First-principles data

- Sr2VGaO5 [Ima2]: PBE+U net spin moment 0.00 μB/atom